Computed values

MACE-MPA-0 (machine-learned potential) gives TlAgI2 in P4/mmm a ΔHf of -0.37 eV per atom. DFT (PBEsol) gives fluorite-type PtIn2 a ΔHf of -0.48 eV per atom.